| Compound | Space group | Functional | Remark | Result |
|---|---|---|---|---|
| ordered Ac2Te0.5Se0.5S2 | Pmma, orthorhombic | hybrid DFT (HSE06) | - | computed minimum direct band gap 3.13 eV; computed band gap in the presence of spin-orbit coupling 3.01 eV |
| Ag2SiSe3 (121) | Imm2, orthorhombic | DFT (r2SCAN) | perhaps lowered by a distortion | γ_surf 0.23 J/m² |
| Zr4Fe7Si | P-3m1, trigonal | DFT (r2SCAN) | - | G 90 GPa; elastic modulus 223 GPa |
| Ba3Lu2O5Cl2 | I4/mmm, tetragonal | hybrid DFT (HSE06) | - | computed minimum direct band gap 5.14 eV |
| Zr9Ta3Pd32Al14 | R3m | DFT (r2SCAN) | - | formation energy per atom -0.79 eV/atom |
| Ni2SnSe2 | I4/mmm, tetragonal | r²SCAN+rVV10 | - | total magnetic moment per atom 0.22 Bohr magnetons per atom |
| Li2CdSiTe2S2 | C2, monoclinic | hybrid DFT (HSE06) | - | computed Eg 2.64 eV |
| ScHfTi2N4 | R3m, rhombohedral | DFT (r2SCAN) | - | mean atomic volume 10.5 Å³/atom |
| ScHfVSiO8 | I-4m2, tetragonal | DFT (r2SCAN) | - | total magnetic moment per atom 0.00 Bohr magnetons per atom |
| ZnSiN2 | Pca2_1, orthorhombic | DD-r²SCANH with spin-orbit coupling | - | computed Eg 5.43 eV |
| Rh8CdZn7Sb8 | R-3m | r²SCAN+rVV10 | - | total magnetic moment per atom 0.00 Bohr magnetons per atom |
| YBi3O6 | R3m, rhombohedral | HSE06+D3 | - | computed minimum direct band gap 2.40 eV; computed band gap in the presence of spin-orbit coupling 2.18 eV; mass density 8.12 g/cm3; energy relative to the most stable decomposition products 117 meV/atom |